crystal & symmetry & method & result \\
\hline
PaNiAs & P-6m2 & r²SCAN & 6d-projected local density of states at the Fermi level per eV per protactinium atom 0.20; 5f-projected local density of states at the Fermi level per eV per protactinium atom 0.28; 3d-projected local density of states at the Fermi level per eV per nickel atom 0.037; 4s-projected local density of states at the Fermi level per eV per arsenic atom 0.001; 4p-projected local density of states at the Fermi level per eV per arsenic atom 0.006 \\
CuSbOTe & Pbcm & r²SCAN & 3d-projected local density of states at the Fermi level per eV per copper atom 0.034; 5s-projected local density of states at the Fermi level per eV per antimony atom 0.005; 5p-projected local density of states at the Fermi level per eV per antimony atom 0.019; 2p-projected local density of states at the Fermi level per eV per oxygen atom 0.005; 5s-projected local density of states at the Fermi level per eV per tellurium atom 0.001; 5p-projected local density of states at the Fermi level per eV per tellurium atom 0.084 \\
orthorhombic La$_3$Fe$_2$Ga$_9$ & Immm, no. 71 & r²SCAN & 5d-projected local density of states at the Fermi level per eV per lanthanum atom 0.62; 4f-projected local density of states at the Fermi level per eV per lanthanum atom 0.077; 3d-projected local density of states at the Fermi level per eV per iron atom 0.68; 4s-projected local density of states at the Fermi level per eV per gallium atom 0.034; 4p-projected local density of states at the Fermi level per eV per gallium atom 0.20 \\
monoclinic Yb$_8$Cl$_{17}$ & C2/c, no. 15 & r²SCAN & 5d-projected local density of states at the Fermi level per eV per ytterbium atom 0.007; 4f-projected local density of states at the Fermi level per eV per ytterbium atom 2.84; 3p-projected local density of states at the Fermi level per eV per chlorine atom 0.010 \\
hexagonal ZrPdP & P$\bar{6}$2m, no. 189 & r²SCAN & 4d-projected local density of states at the Fermi level per eV per zirconium atom 1.41; 4d-projected local density of states at the Fermi level per eV per palladium atom 0.27; 3p-projected local density of states at the Fermi level per eV per phosphorus atom 0.092 \\
rhombohedral Ba$_6$Pd$_2$PtAg & R3, no. 146 & r²SCAN & 5d-projected local density of states at the Fermi level per eV per barium atom 0.68; 4d-projected local density of states at the Fermi level per eV per palladium atom 0.059; 5d-projected local density of states at the Fermi level per eV per platinum atom 0.059; 4d-projected local density of states at the Fermi level per eV per silver atom 0.014 \\
perovskite Ti$_3$AlC & - & r²SCAN & 3d-projected local density of states at the Fermi level per eV per titanium atom 0.82; 3p-projected local density of states at the Fermi level per eV per aluminum atom 0.028; 2p-projected local density of states at the Fermi level per eV per carbon atom 0.030 \\
Zr5TaSb2 & I4/mcm & r²SCAN & 4d-projected local density of states at the Fermi level per eV per zirconium atom 1.12; 5d-projected local density of states at the Fermi level per eV per tantalum atom 0.57; 5s-projected local density of states at the Fermi level per eV per antimony atom 0.012; 5p-projected local density of states at the Fermi level per eV per antimony atom 0.14 \\
orthorhombic Ni$_4$Sn & Imma, no. 74 & r²SCAN & 3d-projected local density of states at the Fermi level per eV per nickel atom 0.92; 5s-projected local density of states at the Fermi level per eV per tin atom 0.047; 5p-projected local density of states at the Fermi level per eV per tin atom 0.26 \\
Ba3Bi2FeO9 & P-3m1 & r²SCAN+U & 5d-projected local density of states at the Fermi level per eV per barium atom 0.001; 6s-projected local density of states at the Fermi level per eV per bismuth atom 0.14; 6p-projected local density of states at the Fermi level per eV per bismuth atom 0.020; 3d-projected local density of states at the Fermi level per eV per iron atom 0.12; 2p-projected local density of states at the Fermi level per eV per oxygen atom 0.070 \\
Sc6GeS4 & Cmcm & r²SCAN & 3d-projected local density of states at the Fermi level per eV per scandium atom 0.76; 4s-projected local density of states at the Fermi level per eV per germanium atom 0.009; 4p-projected local density of states at the Fermi level per eV per germanium atom 0.097; 3p-projected local density of states at the Fermi level per eV per sulfur atom 0.044 \\
B1 yttrium monoselenide & - & r²SCAN & 4d-projected local density of states at the Fermi level per eV per yttrium atom 0.83; 4p-projected local density of states at the Fermi level per eV per selenium atom 0.080 \\